Computed values

| Formula | Case | Method | Remark | Segregation energy to the free surface, referenced to a substitutional solute in bulk Ru, most favourable site on either fracture surface (negative favours segregation) [eV] |
|---|---|---|---|---|
| Mg at the (11-24)[1-100] symmetric tilt grain boundary in hcp Ru | one solute atom per 0.65 nm² | r²SCAN | not checked against measurements; the host has moments that may be an artifact | -2.50 |